Simulation summary

RbVOCl4 (space group C2) by SOGGA (remark: doubtful) => mean electron mass 2.65 electron masses
SnGe9Si2 (space group P3m1) by GFN1-xTB (tight binding) => volume 24.4 Å³ per atom
orthorhombic NiTiSi (space group Pnma) by DFT-PBEsol => elastic Debye temperature 619.5 K
BiYCu2O6 (space group R3) by DFT (LDA) (remark: doubtful: it includes the strain energy of another functional's geometry) => energy of formation -1.68 eV per atom
Hg2SnMgS4 (space group Cm) by DFT-PBEsol (remark: without LO-TO splitting) => top optical phonon 310 cm⁻¹
CdTi2 (space group I4/mmm) by SCAN => density of states within about 0.2 eV of the Fermi level 0.570 states/eV per atom, mean Fermi velocity 2.920 10⁵ m/s
In2Y2S (space group R-3m), biaxial ε∥ = -1%, (0001) plane by DFT-r2SCAN => volume 26.2 Å³ per atom
AlLiS2O8 (space group C2/m) by DFT-r2SCAN => density 2.903 g/cm³, mean distance to the nearest neighbour 1.539 Å, lattice constant a 7.753 Å, lattice constant b 5.064 Å, lattice constant c 6.599 Å, β of the conventional cell 93.56 °
CaAgSbO4 (space group I-4) by DFT-PBEsol (remark: without LO-TO splitting) => top optical phonon 708 cm⁻¹
Mg2VO4 (space group C2/m) by OFR2 => computed band gap 0.73 eV
AlInPt2Zn4 (space group P-6m2) by DFT (LDA) => density of states within about 0.2 eV of the Fermi level 0.238 states/eV per atom
NiPdSi2 (space group Pmc21) by MACE-MPA-0 (machine-learned potential) => energy of formation -0.52 eV per atom